compound  system  method  remark  thermochemical onset at 0 K [eV]
dissociative ionization of gaseous InF(OH) by electron impact to give InF + OH⁺ + 2 e⁻  -  CCSD(T)//ωB97X-D3(BJ)  not checked against measurements  14.39
the gas-phase ion-pair formation e⁻ + InF3(OMe2) → InF3⁻ + Me2O⁺ + e⁻  -  B2GP-PLYP-D3(BJ)//ωB97X-D3(BJ)  not checked against measurements  8.57
gas-phase dissociative electron attachment e⁻ + HfCpMe3 → HfMe3⁻ + Cp  -  PBE0-D3(BJ)//ωB97X-D3(BJ)  not checked against measurements  4.19
the gas-phase dissociative ionization e⁻ + NbCl5 → NbCl4⁺ + Cl + 2 e⁻  -  CCSD(T)//ωB97X-D3(BJ)  not checked against measurements  10.62
gas-phase dissociative ionization e⁻ + InMe(NMe2) → InMe + NMe2⁺ + 2 e⁻  -  CCSD(T)//ωB97X-D3(BJ)  not checked against measurements; a ground state's spin is unsure; the ion is taken intact, though it has a lower isomer  10.02
gas-phase dissociative electron attachment e⁻ + SiMe → Si⁻ + CH3  -  B2GP-PLYP-D3(BJ)//ωB97X-D3(BJ)  not checked against measurements  1.64
the gas-phase dissociative electron attachment e⁻ + GeHEt2 → GeHEt⁻ + C2H5  -  PBE0-D3(BJ)//ωB97X-D3(BJ)  not checked against measurements  1.12
gas-phase dissociative ionization e⁻ + PbMe2 → PbMe⁺ + CH3 + 2 e⁻  -  ωB97M-V//ωB97X-D3(BJ)  not checked against measurements  8.62
electron-induced loss of a singly charged iodine cation from gas-phase GaF$_2$I leaving neutral GaF$_2$ and 2 free electrons  -  PBE0-D3(BJ)//ωB97X-D3(BJ)  not checked against measurements  13.28
the gas-phase ion-pair formation e⁻ + AlMe(OMe)2 → Al(OMe)2⁺ + CH3⁻ + e⁻  -  r²SCAN-D4//ωB97X-D3(BJ)  not checked against measurements  10.43
electron-attachment-induced cleavage of vapor-phase TeBr$_2$ into neutral TeBr and the atomic bromine anion  -  PBE0-D3(BJ)//ωB97X-D3(BJ)  not checked against measurements  -1.17
gas-phase dissociative ionization e⁻ + Ir(MeCp)(C4H6) → Ir(MeCp) + 1,3-C4H6⁺ + 2 e⁻  ligand: butadiene  B2GP-PLYP-D3(BJ)//ωB97X-D3(BJ)  not checked against measurements  13.87
the gas-phase ion-pair formation e⁻ + EtCHO → CH2CHO⁻ + CH3⁺ + e⁻  parent molecule: propanal  B2GP-PLYP-D3(BJ)//ωB97X-D3(BJ)  not checked against measurements  11.45
gas-phase dissociative ionization e⁻ + IrCp(OH2) → Ir(OH2) + Cp⁺ + 2 e⁻  -  PBE0-D3(BJ)//ωB97X-D3(BJ)  not checked against measurements; includes a large, rough spin-orbit shift; a ground state's spin is unsure  11.74
gas-phase ion-pair formation e⁻ + Mo(NtBu)2(NH2) → Mo(NtBu)2⁺ + NH2⁻ + e⁻  -  B2GP-PLYP-D3(BJ)//ωB97X-D3(BJ)  not checked against measurements; spin-contaminated  9.96
the gas-phase dissociative electron attachment e⁻ + WCpH → WCp + H⁻  -  B2GP-PLYP-D3(BJ)//ωB97X-D3(BJ)  not checked against measurements; a ground state's spin is unsure; a structure keeps a stray imaginary mode  3.01